formula, space group, case, functional, remark, (S²σ/τ)_max at T = 300 K [×10¹⁰ W/(m K² s)], (S²σ/τ)_max at T = 600 K [×10¹⁰ W/(m K² s)], (S²σ/τ)_max at T = 900 K [×10¹⁰ W/(m K² s)]
AgAlGeSe4, I-4, holes, r2SCAN + spin-orbit coupling, -, 30, 43, 45
monoclinic As2 Ba2 Ge1, P21/c, free holes, r2SCAN + spin-orbit coupling, "The undoped crystal's own electrons and holes change the coefficient by 10 μV/K or more up to 10¹⁸ per cm³ at 600 K and up to 10¹⁹ at 900 K, and the second set's often at heavier doping and lower temperature too. Those values, of which some even have their sign reversed, hang on the gap, and on giving electrons and holes the same relaxation time. r2SCAN usually makes a gap too narrow. HSE06 gives these bands a gap of 0.91 eV", 5.3, 14, 18